According to r2SCAN, sulvanite VCu3S4 (P-43m) has a ΔHf of -0.72 eV atom⁻¹.
According to r2SCAN, Lu3AsSeS (Imm2) (wavelength: 633, thickness: 10) has a lowest principal plasma energy of 4.58 eV, an intermediate principal plasma energy normalized to the largest of 0.94, a transparency bandwidth above the lowest plasmon energy of 0.00 eV, a R at 633 nm of 40 %, a −ε1/ε2 at 633 nm of 0.67 and a CIE L* of 47.
At the PBEsol level, Ti4Li3O8 (P-4m2) shows a calculated density of 4.16 g/cm³, an energy relative to competing phases of 20 meV per atom and a density of states at the Fermi level of 0.36 per eV per atom.
At the r2SCAN level, Li6Mg2SnS6 (R-3) shows a magnetic moment per atom of 0.00 Bohr magnetons per atom.